cubic PbVO3 [Pm-3m] | DFT (LDA) | density of states N(E) averaged over approximately EF ± 0.2 eV: 0.361 states/eV per atom | spin polarization near the Fermi level: 11.95 %
Pd5Pt2Fe2Mn [P4mm], (001)-plane biaxial strain: -1.6% | DFT (PBEsol) | density of states N(E) averaged over approximately EF ± 0.2 eV: 1.027 states/eV per atom | spin polarization near the Fermi level: -23.86 % | max. atomic spin moment ms: 3.659 μ_B | average in-plane stress (σxx + σyy)/2 (tensile > 0): -4.132 GPa
Zn6La2Ca [P6/mmm], uniaxial strain ∥ [0001]: +0.75% | DFT (r2SCAN) | density of states N(E) averaged over approximately EF ± 0.2 eV: 0.709 states/eV per atom | ΔE vs. the undeformed cell: 0.149 meV per atom | uniaxial stress σ (positive in tension): 0.338 GPa
TaRuCo2 [I4/mmm] | MVS | density of states N(E) averaged over approximately EF ± 0.2 eV: 0.843 states/eV per atom | mean Fermi speed: 2.944 10⁵ m/s
gamma-CuTi [P4/nmm], sheared by +2.25% between the [110] and [001] axes | DFT (PBEsol) | density of states N(E) averaged over approximately EF ± 0.2 eV: 0.602 states/eV per atom | mean Fermi speed: 3.856 10⁵ m/s | ΔE vs. the undeformed cell: 2.119 meV per atom | τ: 2.175 GPa
Pb4La5 [C2/m] | hybrid DFT (HSE06) | density of states N(E) averaged over approximately EF ± 0.2 eV: 0.541 states/eV per atom
Ag3Au2Y3 [P-62m], under uniaxial strain of +3% in the [11-20] direction, other dimensions fixed | DFT (r2SCAN) | density of states N(E) averaged over approximately EF ± 0.2 eV: 0.558 states/eV per atom | ΔE vs. the undeformed cell: 7.317 meV per atom | uniaxial stress σ (positive in tension): 3.368 GPa
Mn2HfAs2 [I4/mmm], (110)-plane biaxial strain: -1% | hybrid DFT (HSE06) | density of states N(E) averaged over approximately EF ± 0.2 eV: 0.430 states/eV per atom | ΔE vs. the undeformed cell: 2.684 meV per atom | average in-plane stress (σxx + σyy)/2 (tensile > 0): -2.985 GPa
AuLiTi [I4mm] | DFT (PBEsol) (remark: not the ground state) | density of states N(E) averaged over approximately EF ± 0.2 eV: 0.724 states/eV per atom | mean Fermi speed: 2.334 10⁵ m/s | spin polarization near the Fermi level: 20.43 % | max. atomic spin moment ms: 0.434 μ_B
Al3NiTi [P3m1], constrained to the TiAgAl3 lattice | DFT (PBEsol) | density of states N(E) averaged over approximately EF ± 0.2 eV: 0.775 states/eV per atom
BiCo3 [I4/mmm] | DFT (r2SCAN) | density of states N(E) averaged over approximately EF ± 0.2 eV: 0.523 states/eV per atom | mean Fermi speed: 4.060 10⁵ m/s | spin polarization near the Fermi level: -34.92 % | G_VRH: 28.33 GPa | Hill-averaged Young's modulus: 78.85 GPa | elastic stiffness coefficient c11: 193.2 GPa
Zn2Pt2Co2ZrHf [P-4m2], constrained to the HfZrCo2Ni2Zn2 lattice | DFT (PBEsol) | density of states N(E) averaged over approximately EF ± 0.2 eV: 0.672 states/eV per atom | spin polarization near the Fermi level: -3.88 % | max. atomic spin moment ms: 0.276 μ_B
Cu5Zn4In [P4/mmm], +1.6% uniaxial strain along [110] | DFT (PBEsol) | density of states N(E) averaged over approximately EF ± 0.2 eV: 0.235 states/eV per atom | uniaxial stress σ (positive in tension): 1.591 GPa
MgTaRu2 [Fm-3m] | vdW-DF3-opt2 | density of states N(E) averaged over approximately EF ± 0.2 eV: 0.732 states/eV per atom | mean Fermi speed: 4.155 10⁵ m/s | G_VRH: 94.20 GPa | Hill-averaged Young's modulus: 245.6 GPa | elastic stiffness coefficient c11: 335.2 GPa | elastic stiffness coefficient c12: 145.3 GPa
Ru3Ti5 [P4/mmm], (100)-plane biaxial strain: +0.8% | HSE12s | density of states N(E) averaged over approximately EF ± 0.2 eV: 0.566 states/eV per atom
Mn3Si2 [R-3m] | DFT (r2SCAN) | density of states N(E) averaged over approximately EF ± 0.2 eV: 0.579 states/eV per atom | spin polarization near the Fermi level: 14.10 % | max. atomic spin moment ms: 1.800 μ_B